{"formula": "ordered In0.75Ga0.25Te0.5S0.5", "sg": "No. 156", "xc": "PET-OMat-S+D3(BJ) (machine-learned potential)", "bulk modulus [GPa]": 29}
{"formula": "NiPtFe2", "sg": "No. 123", "xc": "LAK", "remark": "doubtful: it includes the strain energy of another functional's geometry", "formation energy [eV per atom]": -0.24}